First-principles data

Q: What does DFT (r2SCAN) give for Ta2W2Re [I4mm, tetragonal] (remark: without LO-TO splitting)?
A: The highest-frequency Γ mode without LO–TO splitting is 215 cm⁻¹.